Simulation summary

tetragonal (P42/nmc) Hf0.5Zr0.5O2 co-doped with 6.25 at.% Mg and 12.5 at.% Ta (cation basis), σ = 0, single SQS configuration, Hf13Zr13Ta4Mg2O64 | r2SCAN+rVV10 (remark: the tetragonal cell is distorted, and is tetragonal only on average) | effective coordination number (ECN) of Mg 4.9 | average bond distance of Mg to its bonded neighbors 2.060 Å | effective coordination number (ECN) of O 3.2 | average bond distance of O to its bonded neighbors 2.113 Å
cation-substituted wurtzite AlN with 25 Mg and 25 Zr atoms per 100 cation sites and all dopants in every other cation layer perpendicular to the c axis, unstrained Al24Mg12Zr12N48 supercell | r2SCAN+rVV10 | effective coordination number (ECN) of Mg 3.8 | average bond distance of Mg to its bonded neighbors 2.028 Å | effective coordination number (ECN) of Al 3.8 | average bond distance of Al to its bonded neighbors 1.936 Å | effective coordination number (ECN) of Zr 3.9 | average bond distance of Zr to its bonded neighbors 2.040 Å
antipolar orthorhombic Pbca ZrO2 with a magnesium cation fraction of 6.25% and a compensating oxygen-vacancy concentration of 3.12% of O sites, Zr30Mg2O62 SQS supercell, one configuration, matched to the polar phase's (111) plane at 0% biaxial strain, own lowest-energy orientation | r2SCAN+rVV10 | effective coordination number (ECN) of Mg 5.6 | average bond distance of Mg to its bonded neighbors 2.127 Å | effective coordination number (ECN) of Zr 6.7 | average bond distance of Zr to its bonded neighbors 2.147 Å | effective coordination number (ECN) of O 3.4 | average bond distance of O to its bonded neighbors 2.146 Å